DFT results

Within optB88-vdW//rev-vdW-DF2, CH3CHC(C)O* + O* -> CH2CHC(C)O* + OH* on Mo (321) (remark: the same calculation in rev-vdW-DF2 missed its lab check) is found to have an activation barrier from the separately adsorbed reactants of 1.39 eV.

Within r²SCAN+rVV10//rev-vdW-DF2, the reaction RuCl(CO)3* + AlH3Cl* → RuHCl(CO)3* + AlH2Cl* on Ru(0001) (remark: the same calculation in rev-vdW-DF2 missed its lab check; only an estimate, as no saddle converged) is found to have an activation barrier from the separately adsorbed reactants of 1.29 eV.